Computed values

Within HSE06, ordered ZnSe0.6S0.2Te0.2 (No. 8) (remark: doubtful: it includes the strain energy of another functional's geometry) is found to have a mixing energy relative to Zn5Se4Te and Zn5S4Te in the Imm2 structure of 3.245 meV/atom.